Simulation summary

wurtzite AlN, substitutional Os impurity at the Al site, charge +3, spin 1, about C3v symmetry, nucleus: N with 1 Os at 1.86 Å and 3 Al at 2.00 to 2.03 Å, 1.86 Å from the atom with the most spin, mean of 3 alike
functional: PBEsol on HSE06 geometries
a<sub>iso</sub>(¹⁴N): -0.13 MHz
¹⁴N anisotropic hyperfine constant b (A∥ = a + 2b): -2.03 MHz
e²Qq/h (¹⁴N): 1.44 MHz
atomic spin population (Voronoi partitioning): 0.150 electrons